compound & symmetry & functional & calculated band gap [eV] & experiment \\
\hline
Ca$_{15}$OsO$_{16}$ & Cmcm & DFT-HSE06 & 3.36 & - \\
NiAs-type magnesium selenide & - & DD-RSH-CAM with spin-orbit coupling & 3.64 & MgSe (zincblende, F-43m): band gap 4.0 eV \\